Computed values

OH-terminated wz-CoO(0001), 5.7 bridge-bonded OH per nm², a model for cobalt's native oxide, reaction [C6H6N]* + Ru(tmm)(CO)3 → [C6H6N]Ru(tmm)(CO)2* + CO (Ru(tmm)(CO)3 = tricarbonyl(trimethylenemethane)ruthenium) at a full inhibitor layer of aniline (bound by aniline + OH* → C6H6N* + H2O; 3.6 per nm²), supercell area of 1.40 nm² by r²SCAN+rVV10 (remark: not checked against measurements; from a constrained structure, not a true saddle) -> energy of the transition state with respect to the separated reactants 3.65 eV, activation energy from the adsorbed state 4.34 eV
amorphous Ta2O5 surface bearing 4.7 OH groups per nm², tetrakis(dimethylamido)hafnium adsorbed on a full inhibitor layer of bis(dimethylamino)dimethylsilane (bound by SiMe2(NMe2)2 + H* → SiC4H12N* + C2H7N; 3.1 per nm²), supercell area of 1.27 nm² by r²SCAN+rVV10 (remark: one patch of a glass that a learned potential made; the slab has a lower form) -> d(Hf_mol···H_inh), shortest 3.40 Å, precursor Hf height relative to the top of the undisturbed layer (highest heavy atom) 1.9 Å, Bader net charge of the adsorbate 0.01 e
bare (100) face of TiN, (ethylcyclopentadienyl)(pyrrolyl)ruthenium adsorbed on a full inhibitor layer of aniline (bound by aniline → C6H6N* + ½ H2; 4.5 per nm²), less one molecule per cell,, supercell area 1.78 nm², p_gas = 10 Pa by transition-state theory on optB88-vdW//r²SCAN+rVV10 (remark: not checked against measurements; with estimated vibrations) -> log10 of the equilibrium fractional coverage of the molecular (non-dissociated) precursor state at 250 °C, ignoring its reactions -7.5
Co(0001) (clean surface), MoO2Cl2 adsorbed on a full inhibitor layer of butanal (bound by butanal → C4H7O* + ½ H2; 6.1 per nm²), less one molecule per cell,, supercell area of 1.47 nm² by transition-state theory on optB88-vdW//r²SCAN+rVV10 (remark: not checked against measurements; it binds more strongly between the inhibitors; the reference layer relaxed to a lower form; with estimated vibrations) -> base-10 logarithm of the rate constant for desorption of the intact molecule in s⁻¹ at 250 °C 12.8
Cu2O(100) with 5.6 bridging OH per 100 Å² (model for the native oxide on copper), H2O adsorbed on a full inhibitor layer of ethanol (bound by EtOH + OH* → C2H5O* + H2O; 5.6 per nm²), supercell area of 1.43 nm² by HSE06-D3(BJ)//r²SCAN+rVV10 (remark: r2SCAN+rVV10 missed its lab check on layers' densities and losses) -> molecular ΔE_ads (negative for binding) -0.10 eV
hydroxylated m-ZrO2(-111) slab carrying 4.5 bridging OH per nm², MoCl5 adsorbed on a full inhibitor layer of ethanol (bound by EtOH + OH* → C2H5O* + H2O; 4.5 per nm²), less one molecule per cell,, supercell area of 1.33 nm² by r²SCAN+rVV10 (remark: not checked against measurements; includes a rearrangement of the surface) -> molecular ΔE_ads (negative for binding) -1.87 eV
Ru(0001) (clean surface), bis(ethylcyclopentadienyl)ruthenium adsorbed on a full inhibitor layer of p-toluidine (bound by toluidine → C7H8N* + ½ H2; 1.9 per nm²), less one molecule per cell,, supercell area 1.57 nm², p_gas = 10 Pa by transition-state theory on rev-vdW-DF2//r²SCAN+rVV10 (remark: not checked against measurements; with estimated vibrations) -> log10 of the equilibrium fractional coverage of the molecular (non-dissociated) precursor state at 250 °C, ignoring its reactions 0.0
amorphous HfO2 surface bearing 6.7 OH groups per nm², reaction O-H* + HfCl4 → O-HfCl3* + HCl at a full inhibitor layer of methanethiol (bound by MeSH + OH* → CH3S* + H2O; 3.3 per nm²), supercell area 1.19 nm², p_gas = 10 Pa by transition-state theory on ωB97M-V//r²SCAN+rVV10 (remark: not checked against measurements; one patch of a glass that a learned potential made; with estimated vibrations) -> base-10 logarithm of the per-site net rate in s⁻¹ at 150 °C, assuming no competing reactions 4.2, base-10 logarithm of the per-site net rate in s⁻¹ at 250 °C, assuming no competing reactions 4.1, base-10 logarithm of the per-site net rate in s⁻¹ at 350 °C, assuming no competing reactions 4.1
4H-SiC(0001), with one H on each top Si atom, reaction Si-H* + Ru(tmm)(CO)3 → Si-Ru(CO)3(tmm·H)* (Ru(tmm)(CO)3 = tricarbonyl(trimethylenemethane)ruthenium), 0.98 nm² cell, gas at 10 Pa by transition-state theory on ωB97M-V//r²SCAN+rVV10 (remark: r2SCAN+rVV10 missed its lab check on sticking probabilities; on the hexagonally stacked one of this polytype's two terraces; the product can fall back, so it assumes a further step that takes 1 s; with estimated vibrations) -> base-10 logarithm of the per-site net rate in s⁻¹ at 150 °C, assuming no competing reactions -20.6, base-10 logarithm of the per-site net rate in s⁻¹ at 250 °C, assuming no competing reactions -16.7, base-10 logarithm of the per-site net rate in s⁻¹ at 350 °C, assuming no competing reactions -14.1, base-10 logarithm of the per-site net rate in s⁻¹ at 450 °C, assuming no competing reactions -12.4
bare cubic TaN(100), distorted, inhibitor layer of ethanol (bound by EtOH → C2H5O* + ½ H2), supercell area of 1.54 nm² by r²SCAN+rVV10 (remark: this method missed its lab check on layers' densities and losses; its electronic state is in doubt) -> reaction energy per newly adsorbed molecule as the surface density rises from 0 to 0.6 molecules/nm² -2.03 eV
β-Si3N4(0001) with 6.0 OH and 6.0 NH per nm², carrying the product of O-H* + Ru(dmpd)2 → O-Ru(dmpd)* + Hdmpd, reaction Ru(dmpd)* + H2 → RuH* + Hdmpd, supercell area 1.50 nm², p_gas = 10 Pa by transition-state theory on r²SCAN+rVV10 (remark: not checked against measurements; a spin crossing wasn't calculated; the precursor's own reaction is doubtful; the product can fall back, so it assumes a further step that takes 1 s; the saddle may be that of another motion; the slab has a lower form) -> base-10 logarithm of the per-site net rate in s⁻¹ at 150 °C, assuming no competing reactions -9.8, base-10 logarithm of the per-site net rate in s⁻¹ at 250 °C, assuming no competing reactions -10.0, base-10 logarithm of the per-site net rate in s⁻¹ at 350 °C, assuming no competing reactions -10.2, base-10 logarithm of the per-site net rate in s⁻¹ at 450 °C, assuming no competing reactions -9.0
amorphous MoO3 with 4.1 OH per nm² (a model of molybdenum's native oxide), carrying the product of O-H* + Ru(acac)2(CO)2 → O-Ru(acac)(CO)2* + Hacac, H2 adsorbed, 1.46 nm² cell by rev-vdW-DF2//r²SCAN+rVV10 (remark: not checked against measurements; one patch of a glass that a learned potential made; the precursor's own reaction is doubtful) -> molecular ΔE_ads (negative for binding) -0.04 eV
bare WC(0001), ending in W, tricarbonyl(trimethylenemethane)ruthenium adsorbed on a full inhibitor layer of aniline (bound by aniline → C6H6N* + ½ H2; 3.4 per nm²), less one molecule per cell,, 0.88 nm² cell by transition-state theory on rev-vdW-DF2//r²SCAN+rVV10 (remark: not checked against measurements; the layer has a lower form; with estimated vibrations) -> kB T² d ln k_des/dT for molecular desorption at 250 °C 1.77 eV, base-10 logarithm of the rate constant for desorption of the intact molecule in s⁻¹ at 150 °C -0.9, base-10 logarithm of the rate constant for desorption of the intact molecule in s⁻¹ at 250 °C 3.1, base-10 logarithm of the rate constant for desorption of the intact molecule in s⁻¹ at 350 °C 5.9
bare C54-phase TiSi2(001), reaction C4H10O3P* + H2O → BuPO3H2 + OH* at a full inhibitor layer of butylphosphonic acid (bound by BuPO3H2 → PC4H10O3* + H*; 3.8 per nm²), supercell area 1.57 nm², p_gas = 10 Pa by transition-state theory on r²SCAN+rVV10 (remark: this method missed its lab check on layers' densities and losses; the saddle may be that of another motion; the slab has a lower form) -> common logarithm of the rate coefficient for the reverse process (per second) at 250 °C 12.3, log10 of the reaction probability per surface collision at 250 °C -23.1
W(110) (clean surface), reaction [C8H17S]* + HfCp(NMe2)3 → NMe2* + [C8H17S]Hf(C5H5)(NMe2)2 (HfCp(NMe2)3 = (cyclopentadienyl)tris(dimethylamido)hafnium) at a full inhibitor layer of 1-octanethiol (bound by OctSH → C8H17S* + ½ H2; 6.1 per nm²), less one molecule per cell,, supercell area of 1.48 nm² by r²SCAN+rVV10 (remark: not checked against measurements; an inhibitor lifts off the surface, over an unknown barrier; from a constrained structure, not a true saddle) -> energy of the transition state with respect to the separated reactants 5.99 eV, activation energy from the adsorbed state 6.59 eV
Cu(100) (clean surface), reaction Ru(EtCp)2 → C14H17Ru* + H* (by C-H scission; Ru(EtCp)2 = bis(ethylcyclopentadienyl)ruthenium) at a full inhibitor layer of (dimethylamino)trimethylsilane (bound by SiMe3(NMe2) → SiC5H14N* + ½ H2; 2.0 per nm²), supercell area of 1.01 nm² by rev-vdW-DF2//r²SCAN+rVV10 (remark: not checked against measurements) -> energy of the transition state with respect to the separated reactants 1.46 eV, transition-state energy difference between the inhibited and uninhibited surfaces (inhibited − uninhibited, each at its best site) 1.17 eV, ΔE_rxn (separated reactants → adsorbed products) 1.01 eV